Within r²SCAN, LaRhCuZn(11-20) (space group R3m) (thickness t = 8.5 Å) is found to have a mean nearest-neighbor separation of 2.528 angstrom, a vertical distance between the film's topmost and bottommost nuclei of 6.652 angstrom and a minimum distance between any two atoms of 2.445 angstrom.